Calculated properties

According to r²SCAN, strontium hydroxide iodide (Sr(OH)I) [C2/m, no. 12] has a calculated energy gap of 4.52 eV.
At the HSE level, BaCa2Cu2Ge2 [R-3m, no. 166] shows a calculated energy gap of 0.00 eV.
At the HSE level, Ce3MnGaS7 [P6_3, no. 173] shows a calculated energy gap of 2.98 eV.
According to HSE, Ca2NiC2 [C2/c, no. 15] has a calculated energy gap of 0.00 eV.
According to r²SCAN, Zr2IrGe [P2_1/m, no. 11] has a calculated energy gap of 0.00 eV.
According to HSE, Ba2AlSbSe5 [Cmc2_1, no. 36] has a calculated energy gap of 1.92 eV.
According to r²SCAN, Fr4Cu3F10 [C2/m] has a calculated energy gap of 0.72 eV.
According to HSE, Cs2NaSc3F12 [R-3m, no. 166] has a calculated energy gap of 8.65 eV.
According to HSE, Ca3CrN3 [P63/m] has a calculated energy gap of 0.00 eV.
At the HSE level, MnNb2Se4 [C2/m, no. 12] shows a calculated energy gap of 0.00 eV.
At the HSE level, CdBiSb [C2, no. 5] shows a calculated energy gap of 0.00 eV.
According to HSE, CaAsS3 [P2_1/c, no. 14] has a calculated energy gap of 3.19 eV.
At the r²SCAN level, Sr2NiPd3Sn4 [P-4m2, no. 115] shows a calculated energy gap of 0.00 eV.
At the r²SCAN level, Sc6Co2Ge [Immm, no. 71] shows a calculated energy gap of 0.00 eV.
According to HSE, CaTi2O4 [Pmmn, no. 59] has a calculated energy gap of 2.09 eV.
At the r²SCAN level, Ca2Mg3Zn3Ge3 [P-62m] shows a calculated energy gap of 0.00 eV.
According to HSE, C6H18F4GeP2 [P2_1/c, no. 14] has a calculated energy gap of 6.85 eV.
According to HSE, FeAlSi2 [Cmcm, no. 63] has a calculated energy gap of 0.00 eV.
According to HSE, Tl2PbZrSe4 [C2/c] has a calculated energy gap of 1.08 eV.
At the HSE level, C16H40CuN14 [I4/m, no. 87] shows a calculated energy gap of 2.65 eV.
According to HSE, SrInMoF6 [P-31c] has a calculated energy gap of 3.66 eV.
According to HSE, LaUCl6 [P-6] has a calculated energy gap of 3.06 eV.
According to HSE, KNOF2 [Pnma] has a calculated energy gap of 5.11 eV.
At the r²SCAN level, Ba2SrSbO6 [R-3, no. 148] shows a calculated energy gap of 0.00 eV.